Calculated properties

Task: estimate the rSCAN result for Ga2 Mn1 V1 [No. 216].
Answer: theoretical Eg 0.00 eV

Task: estimate the r2SCAN+D3(BJ) result for Br1 I2 In1 [No. 2].
Answer: theoretical Eg 2.41 eV

Task: estimate the PBEsol result for C1 O3 Sr1 [No. 12].
Answer: theoretical Eg 4.35 eV

Q: What does LDA give for Al1 As2 In2 N1 [No. 44]?
A: The theoretical Eg is 0.00 eV.